First-principles data

## Al3GaP4 in Pmm2, +1.5% equibiaxial strain in (100)
SevenNet-0+D3(BJ) (machine-learned potential) results
strain energy per atom: 3.704 meV per atom
average in-plane stress (σ_xx + σ_yy)/2 (tensile > 0): 2.000 GPa

## H4Hg2N2BrCl in Pmm2, -1.2% biaxial strain in the (001) plane
PBEsol results
strain energy per atom: 0.804 meV per atom
average in-plane stress (σ_xx + σ_yy)/2 (tensile > 0): -0.603 GPa

## Cu3Au-type Cu3Pd, under uniaxial strain of -2% in the [001] direction
PET-OMAD-S (machine-learned potential) results
strain energy per atom: 1.184 meV per atom
uniaxial stress (tension positive): -1.460 GPa

## Co3V in P6_3/mmc, +3% equibiaxial strain in (0001)
MEAM (force field) results
strain energy per atom: 17.27 meV per atom
average in-plane stress (σ_xx + σ_yy)/2 (tensile > 0): 7.825 GPa

## AsCd2Sb3Sn2 in C2, -0.75% equibiaxial strain in (100)
r2SCAN results
strain energy per atom: 0.752 meV per atom
average in-plane stress (σ_xx + σ_yy)/2 (tensile > 0): -0.427 GPa

## C2GeSi3 in Cm, -0.75% equibiaxial strain in (001)
SevenNet-l3i5 (machine-learned potential) results
strain energy per atom: 0.733 meV per atom
average in-plane stress (σ_xx + σ_yy)/2 (tensile > 0): -1.149 GPa

## GeN8PbSi4 in I-4, strained +4.5% in shear between [100] and [001]
GFN1-xTB (tight binding) results
strain energy per atom: 6.806 meV per atom
shear stress τ: 4.150 GPa

## alpha-quartz SiO2 in P3221, +4.5% shear strain between [0001] and [11-20]
PBEsol results
strain energy per atom: 4.271 meV per atom
shear stress τ: 2.328 GPa

## Ag3Co4 in R-3m, under uniaxial strain of +0.75% in the [11-20] direction
EAM (force field) results
strain energy per atom: 0.317 meV per atom
uniaxial stress (tension positive): 0.979 GPa

## PSe5Zr4 in C2/m, +2.4% equibiaxial strain in (001)
PET-OMat-S (machine-learned potential) results
strain energy per atom: 9.843 meV per atom
average in-plane stress (σ_xx + σ_yy)/2 (tensile > 0): 2.708 GPa

## O4SnSr2 in P4_2/ncm, under uniaxial strain of -1% in the [001] direction
rigid-ion Morse (force field) results
remark: doubtful
strain energy per atom: 0.737 meV per atom
uniaxial stress (tension positive): -1.539 GPa

## β-HgS in F-43m, +1.5% biaxial strain parallel to (001), zero out-of-plane strain
PBEsol results
strain energy per atom: 4.159 meV per atom
average in-plane stress (σ_xx + σ_yy)/2 (tensile > 0): 1.751 GPa